Formula & Space group & System & Functional & Remark & Result \\
\hline
zircon (ZrSiO4) & - & N_O center, charge +3, spin 1, about C1 symmetry, nucleus: O with 1 N at 1.29 Å, 1 Si at 1.77 Å and 1 Zr at 2.71 Å, 1.29 Å from the atom with the most spin & PBEsol on HSE06 geometries & this charge is never the stable one; a lower, rearranged state exists & isotropic ¹⁷O hyperfine constant A_iso -8.43 MHz; anisotropic ¹⁷O hyperfine coupling constant b (A∥ = a + 2b) 13.8 MHz; ¹⁷O CQ -8.88 MHz; atomic spin population (Voronoi partitioning) 0.321 electrons \\
the reaction SiBr3I* → SiBr3* + I* on Mo/Si-terminated tetragonal MoSi2(110) & - & - & rev-vdW-DF2 & the barrier may be too low, as DFT didn't follow the whole path & r(Si···I) of the scissile bond in the transition structure 3.91 Å; transition-state imaginary-mode wavenumber with immobile slab atoms, sign dropped 26 cm^-1; q_Bader(ads) at the TS -0.81 e; ZPE difference between transition state and initial state 0.00 eV \\
BAs & F-43m & under a constant hydrostatic tension of 2 GPa, in tension along [100], other stresses relaxed, stress and strain counted from the hydrostatic state & PBEsol & - & true stress at 30% tensile strain 48.1 GPa; true stress at 32.5% tensile strain 48.0 GPa; true stress at 35% tensile strain 47.4 GPa; true stress at 37.5% tensile strain 45.9 GPa \\
RuO2 & P42/mnm & S trapped at a vacancy of Ru, S next to 3 O, including the vacancy's formation, S taken from H2S with release of H2, removed Ru referred to the pure element & r2SCAN & not checked against measurements; run without spin, though r2SCAN would give the crystal moments & solution energy E_sol excluding zero-point energy 2.91 eV; heat of solution with zero-point correction 2.86 eV \\
Si-H bond cleavage of cluster SiH(GeH3)2-H (SiGe model) by H2O(aq) helped by NH3 & - & 3 additional explicit water molecules, 1 M etchant, associative mechanism & ωB97M-V/SMD//B3LYP-D4 & this method missed its lab check; no saddle was found, so a constrained structure stands in for it & ΔG_TS2 relative to the free reactants (Si-H breaking, T = 25 °C) 102.8 kJ mol⁻¹ \\
the gas-phase abstraction SiH2Cl2 + Br → SiHCl2 + HBr & - & - & PW6B95-D3(BJ)//ωB97X-D3(BJ) & the same calculation in ωB97M-V missed its lab check on activation energies; the saddle lies below the separated products & H(TS) − H(separated reactants) at 298 K on the doublet (S = 1/2) surface 9.4 kJ mol⁻¹ \\
InSb:Ge (F-43m, N_Ge = 9.0×10²⁰ cm⁻³, 6.25% of In sites) & - & ordered neutral dopants, r2SCAN+rVV10 lattice parameters of the pristine host, spin-orbit coupling neglected & r2SCAN & the same calculation in HSE06 missed its lab check & Burstein–Moss shift of the undoped host at the same electron concentration in the rigid-band approximation 1.156 eV; electron optical mass (pristine host, rigid-band model, same carrier concentration) 0.205 m₀; unscreened Drude plasma frequency of the pure host with equivalent rigid-band electron doping 2.46 eV \\
zinc-blende ZnS & F-43m & Co on Zn's site, in its lowest form at each charge & DD-r²SCAN & not checked against measurements & lowest principal value of the defect elastic dipole, q = -1, Fermi energy at the valence-band maximum (expansion positive) -2.2 eV; elastic dipole tensor, middle principal component, q = -1, EF at VBM, positive if the defect expands the lattice -2.2 eV; largest eigenvalue of the defect force-dipole tensor at charge -1, with the Fermi level at the valence band edge (positive when the defect expands the lattice) -0.7 eV \\
TiO2 (anatase, 16 f.u.) with Ti partially replaced by 3 P and 1 Li & - & relaxed to zero stress, lowest-energy configuration sampled, SG P1, axes as in ideal anatase, a ≤ b & LDA & not checked against measurements & a 3.716 Å; length of lattice vector b 3.764 Å; lattice constant c 9.818 Å; volume per f.u. 34.29 Å3; largest departure of a unit-cell angle from 90° 2.9 deg \\
Al$_{2}$Cu & I4/mcm & aluminum-site bismuth & RPBE on r²SCAN geometries & not checked against measurements & Bi impurity formation energy, referenced to bulk Bi and bulk Al 1.32 eV \\
zinc-blende InP & F-43m & N on P's site next to O on P's site, charge +1, Cs symmetry & r2SCAN & the structure may be metastable in r2SCAN & smallest bond length r(N–In) at the defect centre (64-site cell, one-point Brillouin-zone sampling) 2.169 Å; ⟨d(O–In)⟩ (defect O, 3 neighbors, 64-site cell, 1 k-point) 2.210 Å; total spin magnetic moment 0 μ_B \\
hexagonal Ti2AlC & P63/mmc, hexagonal & vacancy-mediated lithium diffusion, occupying the Al lattice site, associated with a missing Al atom & r2SCAN & a structure wasn't relaxed in its final electronic state & magnetic moment of Li at the transition state 0.14 μ_B; transition-state relaxation volume 4.8 Å3; closest Li-Ti contact in the saddle-point configuration 2.93 Å; closest Li-Al contact in the saddle-point configuration 3.02 Å \\